{"compound": "beta-GeBr4", "method": "r2SCAN+rVV10", "ΔEf [eV atom⁻¹]": -0.67}
{"compound": "Ni5Be4Si2", "space_group": "#164", "method": "DFT (r2SCAN)", "mass per unit volume [g cm⁻³]": 5.93, "decomposition energy (negative if stable) [meV/atom]": 16, "energy of cohesion [eV atom⁻¹]": 4.80, "total DOS at the Fermi energy [per eV per atom]": 0.45}
{"compound": "ZnSi2Se", "space_group": "#160", "system": "temperature: 300, grain: 20", "method": "hybrid DFT (HSE06)", "BTE-predicted c-direction phonon thermal conductivity κph at room temperature in HSE06 [W/(m K)]": 17.98}
{"compound": "L11 CoPt", "method": "DFT (r2SCAN)", "shear elastic modulus [GPa]": 109, "Young's modulus of elasticity [GPa]": 282, "experiment": "CoPt (phase not stated): Young's modulus = 196.13 GPa (tempered after quenching, partly ordered)"}
{"compound": "Li3Ag5Si4P8", "space_group": "#1", "method": "DFT (r2SCAN)", "net magnetization [Bohr magnetons per atom]": 0.00}
{"compound": "Zn5Ga12O2N14", "space_group": "#44", "system": "(010) slab", "method": "DFT (r2SCAN)", "surface energy [J m-2]": 0.91}
{"compound": "MgRhIn2", "space_group": "Fm-3m", "method": "DFT (r2SCAN)", "mean interband contribution to Im ε between 800 and 2500 nm": 17.4, "volume-normalized absorption cross-section of a small spherical particle in water, averaged over λ = 700–1350 nm [μm² per μm³]": 7.3, "volume-normalized absorption cross-section of a small spherical particle in water, averaged over λ = 400–700 nm [μm² per μm³]": 18.4}
{"compound": "V3N", "space_group": "C2221", "method": "DFT (r2SCAN)", "decomposition energy (negative if stable) [meV/atom]": 31, "total DOS at the Fermi energy [per eV per atom]": 0.61}
{"compound": "Sr2MgZn(CN2)4", "space_group": "#50", "method": "r2SCANh", "remark": "without LO-TO splitting", "highest optical phonon frequency at Γ [cm^-1]": 2262}
{"compound": "K2LaSbS4", "space_group": "C2", "system": "no spin", "method": "r2SCAN+rVV10", "calculated energy gap [eV]": 2.14}
{"compound": "CsKAs", "space_group": "#127", "system": "(110) slab", "method": "r2SCAN+rVV10", "surface energy [J m-2]": 0.28}
{"compound": "NaMg5CdInO8", "space_group": "#1", "method": "hybrid DFT (HSE06)", "calculated lowest direct bandgap [eV]": 4.44}
{"compound": "Sn2SeS", "space_group": "#26", "system": "temperature: 300", "method": "r2SCAN+rVV10", "κL along the highest-κ direction at room temperature (r2SCAN, BTE) [W/(m K)]": 2.95, "lattice contribution to the thermal conductivity at room temperature (directional average, single isotope per element, r2SCAN + BTE) [W/(m K)]": 1.81, "relative weight of four-phonon processes in the scattering of heat-conducting phonons at room temperature (r2SCAN Boltzmann transport) [%]": 13.1, "phonon mean free path at 50% cumulative lattice thermal conductivity at room temperature (BTE, r2SCAN) [nm]": 13.2, "lattice thermal conductivity along the a axis at room temperature from the Boltzmann transport equation with r2SCAN [W/(m K)]": 2.95, "κL along b at room temperature (r2SCAN, phonon BTE) [W/(m K)]": 1.29}
{"compound": "Tl2V3O7", "space_group": "#12", "method": "r2SCAN+U", "compression modulus [GPa]": 22}
{"compound": "Ni3GaTe2", "space_group": "#194", "method": "r2SCAN+rVV10", "shear elastic modulus [GPa]": 29, "Young's modulus of elasticity [GPa]": 75}
{"compound": "PbNb2O6", "space_group": "#15", "method": "hybrid DFT (HSE06)", "calculated lowest direct bandgap [eV]": 4.00, "calculated band-gap energy (incl. SOC) [eV]": 3.93}
{"compound": "AcCrO4", "space_group": "#14", "method": "r2SCAN+U", "net magnetization [Bohr magnetons per atom]": 0.17}
{"compound": "c-BN", "system": "temperature: 300, carriers: holes, doping: 19", "method": "DFT (r2SCAN)", "effective POP energy [meV]": 161, "longitudinal elastic stiffness given to AMSET [GPa]": 930}
{"compound": "BaAu2O2", "space_group": "#141", "method": "DFT (r2SCAN)", "volume per atom [A^3/atom]": 19.2}
{"compound": "SrLaNiH5", "space_group": "P21/c", "method": "DFT (r2SCAN)", "net magnetization [Bohr magnetons per atom]": 0.00}
{"compound": "Cs2BaPbF6", "space_group": "P21/c", "method": "DFT (r2SCAN)", "net magnetization [Bohr magnetons per atom]": 0.00}
{"compound": "LiPtCrO4", "space_group": "#91", "method": "r2SCAN+U", "mass per unit volume [g cm⁻³]": 7.00, "decomposition energy (negative if stable) [meV/atom]": -40}
{"compound": "HgCd2Te3", "space_group": "Cmc21", "system": "temperature: 600, bands: hse06, carriers: holes, doping: 19", "method": "phonons at Γ and the response to a field (r2SCAN+rVV10)", "static dielectric constant εs (AMSET input)": 12.9, "effective POP energy [meV]": 15}
{"compound": "Gd2Ge2O7", "space_group": "Fd-3m", "method": "hybrid DFT (HSE06)", "calculated lowest direct bandgap [eV]": 5.01, "calculated band-gap energy (incl. SOC) [eV]": 4.69}